We ran DFT-PBEsol on V<sub>Zr</sub><sup>0</sup> (site 1 of 2) in monoclinic In1 S4 Zr2 (space group No. 10) (28-atom supercell, referenced to the pure elements) and found that its energy of formation is 4.4 eV. We ran HSE06+D3(BJ) on a neutral Li interstitial in Li2PdBr6 (space group P-31m) (27-atom cell, from the pure elements) (remark: doubtful: it includes the strain energy of another functional's geometry) and found that its energy of formation is -2.6 eV.